DFT results

- YScIn₂O₆ (R3): r2SCAN longitudinal piezoelectric e constant maximised over direction 0.30 C/m2, maximum d33 over all directions 1.9 pC/N, maximum shear piezoelectric charge constant 3.9 pC/N, magnitude of the hydrostatic piezoelectric coefficient dh 1.8 pC/N, largest longitudinal open-circuit electric field per unit uniaxial stress 15.7 mV m/N, (k_t²)_max 0.3 %